Simulation summary

When Bi2Si3O9 (R3) is calculated with PBE, the ΔEf is -2.17 eV atom⁻¹.
We ran r2SCAN+rVV10 on RbBaBi (Pnma) and found that its ΔEf is -0.84 eV atom⁻¹.
We ran r2SCAN on Be2GaC (P-3m1) and found that its ΔEf is 0.13 eV atom⁻¹.
We ran HSEsol on Ba3Ge7S17 (P1) and found that its ΔEf is -0.84 eV atom⁻¹.
We ran r2SCAN on NaB2F7 (P1) and found that its ΔEf is -3.10 eV atom⁻¹.
When Au3IBr (Cmcm) is calculated with r2SCAN+D4, the ΔEf is -0.02 eV atom⁻¹.
We ran r2SCAN+rVV10 on KB5O7(OH)2 (P2_1/c) and found that its ΔEf is -2.36 eV atom⁻¹.
We ran r2SCAN on marcasite FeTe2 (Pnnm) and found that its ΔEf is -0.07 eV atom⁻¹. Measurements on FeTe2 (Pnnm) find a formation enthalpy of -17.2 kcal/mol (298 K).
We ran r2SCAN on CsRbSr2F6 (R3) and found that its ΔEf is -3.62 eV atom⁻¹.
When EuIrGe (I4_1md) is calculated with r2SCAN, the ΔEf is -0.72 eV atom⁻¹.
When K3Lu(O2)3 (P-62m) is calculated with HSE06, the ΔEf is -1.38 eV atom⁻¹.
When IrAl2 (I4/mmm) is calculated with r2SCAN, the ΔEf is -0.76 eV atom⁻¹.